DFT results

Ca4SbCl5 (space group #71) by r²SCAN => formation enthalpy -2.3 eV atom⁻¹
GeSSe (space group #9) by LDA => volume 24 Å³/atom
TeO2 (space group #5) by optB88-vdW => calculated band-gap energy 2.8 eV; vs observed: TeO2 (amorphous): optical gap 3.37 eV
HfZrPtSe6 (space group #156), +3.38% shear strain between [11-20] and [1-100] by optB88-vdW (remark: doubtful: the gap is so narrow that the bands may be crossed or inverted) => calculated band-gap energy 0.1 eV
ordered Si0.5Ge0.5 (space group #69), -1.5% biaxial strain in the (001) plane, other dimensions held by AM05 => strain energy 5.781 meV atom⁻¹, half-trace of the in-plane stress tensor (compression negative) -2.788 GPa
Rb3AlH6 (space group #225) by PET-OMat-S (machine-learned potential) => softest optical mode frequency at q = 0 (negative if unstable) 60.77 1/cm
ScZrTe (space group #129) by GGA-PBEsol (remark: without LO-TO splitting) => ω_max(Γ) 260 1/cm
In2Al3Sb5 (space group Imm2) by r²SCAN => directional harmonic mean hole mass ⟨1/m_h*⟩⁻¹ 0.157 m₀
TaSi2C3 (space group #119) by SCAN => density of states within about 0.2 eV of the Fermi energy 0.362 states/eV per atom
Ba2SrAs2 (space group P-3m1), +1.5% biaxial strain in the (0001) plane by LDA => softest optical mode frequency at q = 0 (negative if unstable) 71.62 1/cm
ordered AgFeSe0.5Te1.5 (space group #5) by mBEEF (remark: not the ground state) => density of states within about 0.2 eV of the Fermi energy 0.714 states/eV per atom, near-E_F spin polarization -8.42 %, largest local magnetic moment (spin contribution) 3.461 Bohr magnetons
NiCd3O4 (space group #47) by HSE12s => largest local magnetic moment (spin contribution) 1.813 Bohr magnetons
YWN3 (space group #11) by GGA-PBEsol => volume 15 Å³/atom
MnAl (space group #221), -0.8% biaxial strain in the (110) plane by r²SCAN => net magnetization 1.6 μB per atom
Ir5Pt (space group #65), +1% biaxial strain in the (001) plane by r²SCAN => density of states within about 0.2 eV of the Fermi energy 0.979 states/eV per atom, strain energy 5.326 meV atom⁻¹, half-trace of the in-plane stress tensor (compression negative) 5.794 GPa
Pt2AgAu (space group #10), +2% biaxial strain in the (001) plane by EAM (force field) => softest optical mode frequency at q = 0 (negative if unstable) 40.15 1/cm
RbScTeSe (space group #1) by LDA (remark: doubtful: it includes the strain energy of another functional's geometry) => formation enthalpy -1.4 eV atom⁻¹
CdSbO2Cl (space group #11) by GGA-PBEsol => softest optical mode frequency at q = 0 (negative if unstable) 68.55 1/cm, direction-averaged optical dielectric constant 4.835, orientationally averaged refractive index in the long-wavelength limit 2.199
Nb6CN5 (space group #155) by r²SCAN+rVV10 => calculated band-gap energy 0.0 eV
BaPt2Sn2 (space group #139) by HSE => softest optical mode frequency at q = 0 (negative if unstable) -52.22 1/cm
CsAgMgTe2 (space group I-4m2), +1.5% uniaxial strain along [100] by r²SCAN => static k value 10
MoRu (space group #51) by HSEsol => softest optical mode frequency at q = 0 (negative if unstable) -55.29 1/cm
HgF2 (space group #225) by HSE06+D3(BJ) (remark: doubtful: it includes the strain energy of another functional's geometry) => formation enthalpy -1.5 eV atom⁻¹; vs observed: formation enthalpy -400 kJ/mol (298 K)
TiRuAl (space group P-62m) by GGA-PBEsol => ρ 6.584 g cm⁻³, mean nearest-neighbour distance 2.582 Å, a 7.122 Å, lattice constant c 3.030 Å, mean bond length between the Ru site and its 11 nearest neighbours 2.701 Å